Simulation summary

crystal  space group  system  method  average transverse strain [%]
BaPb<sub>3</sub>  R-3m  +2% [0001] uniaxial strain  DFT (LDA)  -0.549